hybrid DFT (HSE06) run on tetragonal Ga2CS (space group P-4m2, No. 115), cell parameters taken from Al2CS finished: calculated minimum vertical band gap = 2.779 eV
DFT (PBEsol) run on monoclinic BaHfP2O8 (space group C2/m, No. 12) (remark: without LO-TO splitting) finished: highest Γ-point phonon frequency = 1173 cm⁻¹